DFT results

- WIrO4 (Cmmm, orthorhombic), (010) facet, 6.7 Å thick layer: r2SCAN surface formation energy 1.23 J/m²